Simulation summary

HSE06 gives a neutral H interstitial in ScAgGa [P-6m2] (36-atom cell) a D(E) averaged from about 0.4 eV below to about 0.4 eV above EF of 0.411 states/eV per atom.

HISS gives CaMn4Al8 [I4/mmm] (remark: not the ground state; doubtful) a D(E) averaged from about 0.4 eV below to about 0.4 eV above EF of 0.297 states/eV per atom.

WC predicts that Cu2Al [I41/amd] has a D(E) averaged from about 0.4 eV below to about 0.4 eV above EF of 0.245 states/eV per atom.

HSE06 predicts that a hafnium dopant on a niobium site (Hf_Nb) in TiNbGaC [P-6m2] (1 out of 8) has a D(E) averaged from about 0.4 eV below to about 0.4 eV above EF of 0.235 states/eV per atom.

HSE06 predicts that a neutral vacant vanadium site (Va_V) (site 3 of 3) in KV5S8 [C2/m] (28-atom supercell) (remark: doubtful: the average over energy may be far from the value at the Fermi level itself, and can even change the other way) has a D(E) averaged from about 0.4 eV below to about 0.4 eV above EF of 0.041 states/eV per atom and a spin polarisation near the Fermi level of 99.61 %.

r2SCAN gives a silver dopant on a gold site (Ag_Au) in AuCu2 [I4/mmm] (dopant: Ag, 6.25%) a D(E) averaged from about 0.4 eV below to about 0.4 eV above EF of 0.298 states/eV per atom.

vdW-DF gives Sn4S3Se2Te3 [P3m1] a D(E) averaged from about 0.4 eV below to about 0.4 eV above EF of 0.267 states/eV per atom.

HSE06 gives ZrVGe [I4/mmm] a D(E) averaged from about 0.4 eV below to about 0.4 eV above EF of 0.419 states/eV per atom.

HSE06 predicts that a palladium dopant on a nickel site (Pd_Ni) in Ru3NiAl4 [Pmmm] (1 out of 4) has a D(E) averaged from about 0.4 eV below to about 0.4 eV above EF of 0.268 states/eV per atom.

r2SCAN predicts that Zr2AuB2 [Cmmm] has a D(E) averaged from about 0.4 eV below to about 0.4 eV above EF of 0.449 states/eV per atom.

r²SCAN+rVV10+SOC predicts that an indium dopant on a silicon site (In_Si) in Sc5Si3 [P6_3/mcm] (1 out of 12) has a D(E) averaged from about 0.4 eV below to about 0.4 eV above EF of 0.627 states/eV per atom.

HSE06 gives a cadmium dopant on a copper site (Cd_Cu) (next to 1 Co, 1 Cu and 6 Sn) in CoAu2Cu3Sn6 [P3m1] (1 out of 9) a D(E) averaged from about 0.4 eV below to about 0.4 eV above EF of 0.352 states/eV per atom.

r²SCAN+SOC predicts that a tungsten dopant on a tantalum site (W_Ta) in Ta2MoPd [P4/mmm] (1 out of 16) has a D(E) averaged from about 0.4 eV below to about 0.4 eV above EF of 0.756 states/eV per atom.

rMS-RPBEl predicts that ScNb2Si2 [P4/mbm] has a D(E) averaged from about 0.4 eV below to about 0.4 eV above EF of 0.477 states/eV per atom.

vdW-DF-cx gives a ruthenium dopant on a tungsten site (Ru_W) in hexagonal WC (1 out of 18) a D(E) averaged from about 0.4 eV below to about 0.4 eV above EF of 0.136 states/eV per atom.

HISS gives Mn2AuS4 [Fd-3m] a D(E) averaged from about 0.4 eV below to about 0.4 eV above EF of 0.299 states/eV per atom, a spin polarisation near the Fermi level of 99.14 % and a largest atomic spin magnetic moment of 4.138 μB.

r2SCAN gives a neutral zinc interstitial (Zn_i) in Ag6ZnGa [P4/mmm] (32-atom supercell) a D(E) averaged from about 0.4 eV below to about 0.4 eV above EF of 0.270 states/eV per atom.

r2SCAN predicts that a cobalt dopant on a rhodium site (Co_Rh) (site 1 of 3) in La2Rh5B4 [Fmmm] (1 out of 15) has a D(E) averaged from about 0.4 eV below to about 0.4 eV above EF of 0.342 states/eV per atom.

HSE06 predicts that a neutral Pt-on-Mg antisite in MgPt3 [Pm-3m] (32-atom cell) has a D(E) averaged from about 0.4 eV below to about 0.4 eV above EF of 0.657 states/eV per atom.

r2SCAN gives neutral carbon at an interstitial site (C_i) in BaFe2Al9 [P6/mmm] (24-atom supercell) a D(E) averaged from about 0.4 eV below to about 0.4 eV above EF of 0.345 states/eV per atom.

SG4 gives Zr2CuGe4 [Cmcm] a D(E) averaged from about 0.4 eV below to about 0.4 eV above EF of 0.297 states/eV per atom.

N12 predicts that a neutral vacant strontium site (Va_Sr) (14-fold site) in Ba2Sr3In5Sn [P-6m2] (33-atom supercell) has a D(E) averaged from about 0.4 eV below to about 0.4 eV above EF of 0.495 states/eV per atom.

HSE06 gives a sulfur dopant on a nitrogen site (S_N) (site 1 of 3) in ScHf5N5 [P-1] (1 out of 15) a D(E) averaged from about 0.4 eV below to about 0.4 eV above EF of 0.271 states/eV per atom.

HSE06 predicts that Sc3RhGaAl2Sn2 [Amm2] has a D(E) averaged from about 0.4 eV below to about 0.4 eV above EF of 0.273 states/eV per atom.